compound; system; method; remark; result
a-Si4O5N2; reaction Si-N + HF → Si-F + H-N of one molecule with one Si-N bond, for the bond with the lowest-energy transition state found; rev-vdW-DF2 on r2SCAN+rVV10 geometries; "barely checked against measurements; a learned potential made the glass; probably about 0.2 eV too low, to judge by coupled cluster on molecules; the attacked bond doesn't fully break"; activation energy Ea from the lowest-energy pre-reaction state at the bond 0.24 eV
H-terminated Si(001)-(2×1) with one subsurface C atom directly below the reaction site; "reaction Si3H8(g) + H* → SiH3* + Si2H6(g) (exchange with a surface group; the molecule's Si atom gives one of its own H atoms to the leaving group, and takes the surface's) at a surface Si atom, A = 2.36 nm² per surface cell"; rev-vdW-DF2//r2SCAN+rVV10; "not checked against measurements; a lower path may exist; the saddle covers only part of the step"; "activation barrier from the adsorbed state 1.72 eV; energy of the transition state above the separated reactants 1.28 eV; reverse reaction barrier relative to the adsorbed product state 1.69 eV; max(Ej − Ei) over all states i and later states j of the reaction path, including the desorbed state 1.72 eV"
amorphous SiO2 with 1.4 free OH per nm²; "etch step (*O)SiF3 + HF(g) → *OH + SiF4(g) (HF breaking the last Si-O back bond, with a neighbouring group of the surface as the proton's relay; once the site has reacted with 2 HF), at the Si that starts bonded to F at 1.56, F at 1.57, F at 1.58 and O at 1.59 Å, whose 1.59 Å bond breaks, 1.45 nm² cell"; HSE06-D3(BJ)//r2SCAN+rVV10 with a ωB97M-V cluster correction; "r2SCAN+rVV10 missed its lab check on barriers; a lower path may exist; one patch of a glass that a learned potential made; one site of one small amorphous model; the surface is metastable, as it has a lower form"; "energy barrier from the adsorbed reactants to the transition state 2.02 eV; ΔETS vs. isolated reactants 1.60 eV; activation energy of the reverse reaction starting from the adsorbed products 1.86 eV"
clean Si(111)-2×2 with adatoms; "reaction Ga(CH3)3(g) → Ga(CH3)2* + CH3* (dissociative adsorption; Ga(CH3)2 goes to the Si rest atom and CH3 to the Si adatom) at an adatom and the nearest rest atom (bare Si and bare Si), in-plane supercell area of 1.54 nm²"; RPBE//r2SCAN+rVV10; r2SCAN+rVV10 missed its lab check on barriers; "Ea (from the adsorbed state) 0.19 eV; ΔETS (vs. separated reactants) 0.08 eV; reverse barrier 1.72 eV"